Computed values

Formula; Space group; Case; Functional; Remark; Result
NiSi2 (fluorite, C1), Σ11 (113)[1-10] symmetric tilt GB, Sb on Si site; -; one Si atom replaced by solute per 0.72 nm² of GB, 3.1 Å from the boundary plane; r2SCAN; not checked against measurements; E_seg relative to a substitutional site in bulk NiSi2 (negative if bound) -0.56 eV
amorphous InGaZnO4; -; "Zn atom (bonded to 4 O; 3.42 Å from the defect) at interstitial H (charge +1; as a hydroxyl; nearest metals Zn at 2.3 Å, Ga at 2.5 Å, Zn at 2.6 Å, Ga at 2.7 Å and Zn at 3.4 Å)"; LAK on r2SCAN geometries; "such values missed their lab check; a learned potential made the glass"; ⁶⁷Zn quadrupole coupling C_Q (eQV_zz/h) 32.9 MHz
a-SiBCN (8 at.% H, Si28B24N54C8H10 supercell); -; reaction B-C + NH3 → B-NH2 + H-C of one molecule with one B-C bond, averaged over 3 representative bonds; r2SCAN+rVV10; "barely checked against measurements; the glass is a bond-switching model; this glass's gap and easiest reactions may be those of defects; probably about 0.2 eV too low, to judge by coupled cluster on molecules"; energy of the transition state with respect to the separated reactants (free molecule and glass) 1.79 eV
beta-Si3N4; -; P on the Si site neighboring C on the Si site, in the q = -3 charge state; r2SCAN; -; "Bader partial charge q on one silicon atom lying 3.0 Å from the defect center 3.07 e; Bader partial charge q on one nitrogen atom lying 3.2 Å from the defect center -2.31 e; Bader partial charge q on one silicon atom lying 3.3 Å from the defect center 3.09 e; Bader partial charge q on one silicon atom lying 3.4 Å from the defect center 3.07 e; Bader partial charge q on one nitrogen atom lying 3.6 Å from the defect center -2.31 e; Bader partial charge q on one silicon atom lying 3.8 Å from the defect center 3.08 e"
wurtzite ZnO with Ca on 8.33% of the cation sites; -; (0001) film at -1% biaxial strain, one quasi-random Zn44Ca4O48 cell, single domain; r2SCAN+rVV10; -; "frozen-ion piezoelectric constant e33 -0.67 C/m²; relaxed-ion minus clamped-ion piezoelectric constant e33 2.00 C/m²; clamped-ion elastic stiffness C33 305 GPa"
amorphous indium-zinc oxide (1:3 In:Zn); -; mean spectrum of 8 random O atoms, pristine, quenched model 3, 1 eV broadening, energies calibrated against the measured ZnO peak; r2SCAN with half a core hole; "such values missed their lab check; a learned potential made the glass"; "O K-edge absorption onset at a cross section of 0.25 Mb 531.70 eV; O K-edge absorption centroid position in the 528–548 eV window 538.67 eV; photon energy at the only peak of the oxygen K-edge X-ray absorption spectrum 536.9 eV"
the gas-phase protolysis MoO2Cl2 + HI → MoO2ClI + HCl; -; -; transition-state theory with Eckart tunneling on r2SCAN-D4//ωB97X-D3(BJ); the same calculation in ωB97M-V missed its lab check on rates; "log10(k∞/cm³ molecule⁻¹ s⁻¹) at 100 °C -20.3; log10(k∞/cm³ molecule⁻¹ s⁻¹) at 200 °C -18.8; log10(k∞/cm³ molecule⁻¹ s⁻¹) at 300 °C -17.8; log10(k∞/cm³ molecule⁻¹ s⁻¹) at 400 °C -17.1"
Al3Zr; I4/mmm; Ni on Al's site, the 4c Al site, D023 structure; RPBE + defect scattering theory; "not checked against measurements; may not be converged with the cell's size"; direction-averaged residual resistivity per atomic percent in the dilute limit 13.4 μΩ cm per at.%